Simulation summary

hydroxylated monoclinic ZrO2(-111), with 4.5 bridging OH per nm², inhibitor layer of pyridine (bound by pyridine → pyridine*), 1.33 nm² cell, 0.8 molecules per nm² by r²SCAN+rVV10 (remark: this layer may not form) -> mean d_N-Zr at the adsorbate-surface interface 2.51 angstrom, mean charge of a molecule's largest adsorbed fragment from Bader analysis 0.03 e, dipole moment change per cell with respect to the uninhibited surface (positive end outward = positive) 0.55 e Å